Computed values

- tetragonal SrTiO3 (I4/mcm), Sc on Ti's site: HSE06 hybrid DFT (remark: sensitive to the host's soft mode; the perfect host can distort, which the reference lacks) magnetic moment (q = -1) 0 μ_B
- HfSiO4 (I41/amd), F on O's site next to Si on Hf's site: HSE06 hybrid DFT magnetic moment (q = +2) 1 μ_B, magnetic moment (q = +1) 0 μ_B, magnetic moment (q = 0) 1 μ_B, magnetic moment (q = -1) 0 μ_B